Computed values

1. rhombohedral In$_2$Al$_3$P$_3$Sb$_2$ (R3m, No. 160), substitutional Ge on the In site (next to 1 P and 3 Sb), 1 of 8 replaced: hybrid DFT (HSE06) substitution energy 0.94 eV
2. wurtzite ZnS (P63mc), C substituting for Zn, 1 in 24: DFT-LDA (remark: doubtful: it includes the strain energy of another functional's geometry) substitution energy 6.19 eV